DFT results

## diamond cubic Si [Fd-3m], C on Si's site next to S on Si's site, charge +1, C3v symmetry
HSE06 at r²SCAN's lattice results
⟨d(C–Si)⟩ (defect C, 3 neighbors, 64-site cell, 1 k-point): 1.916 Å
⟨d(S–Si)⟩ (defect S, 3 neighbors, 64-site cell, 1 k-point): 2.311 Å